First-principles data

S impurity at the Σ9 (221)[1$\bar{1}$0] symmetric tilt grain boundary in face-centered cubic Ir, solute coverage of one atom per 0.89 nm² | r²SCAN (remark: not checked against measurements) | free-surface segregation energy from a substitutional site in bulk Ir (negative if bound) (solute left where the cleavage finds it) -3.88 eV
S at the Ir/TiN coincidence phase boundary with (111) planes facing each other and Ti-terminated TiN, solute coverage 1 atom per 1.02 nm², 16:13 coincidence cell, 13.9° rotation, TiN strained 0.8% and 0.8% | r²SCAN (remark: not checked against measurements; an idealized interface, with no sites tried inside the TiN; the conductor would break within itself first) | free-surface segregation energy from a substitutional site in bulk Ir (negative if bound) (solute on the TiN fracture surface) -6.30 eV